The O atom (of those within 4 Å) whose 1s level changes most at an O vacancy (charge +2) in a-InGaZnO$_4$ was studied in HSE06 ΔSCF on r2SCAN geometries (remark: not checked against measurements; a learned potential made the glass; some sites include a lasting rearrangement of the glass), where its intersite spread in the chemical shift of the O 1s photoelectron binding energy (1σ, 64 sites) equals 0.40 eV.

A hydroxyl's O at interstitial H (charge +1) in a-Ga$_2$O$_3$ was studied in LAK ΔSCF on r2SCAN geometries (remark: a learned potential made the glass; some sites include a lasting rearrangement of the glass), where its intersite spread in the chemical shift of the O 1s photoelectron binding energy (1σ, 16 sites) equals 0.37 eV.

A hydroxyl's O at an O vacancy holding two H (charge +2) in amorphous mixed oxide of indium, gallium and zinc in the atomic proportions 1:1:2 was studied in LAK ΔSCF on r2SCAN geometries (remark: a learned potential made the glass; some sites include a lasting rearrangement of the glass), where its intersite spread in the chemical shift of the O 1s photoelectron binding energy (1σ, 5 sites) equals 0.28 eV.